{"compound": "alpha-V2O5", "space_group": "Pmmn", "system": "copper-for-vanadium substitution, 1/8 substitution", "method": "PBEsol+U", "total magnetic moment per cell [μB]": 2, "largest on-site spin moment [μB]": 1.569}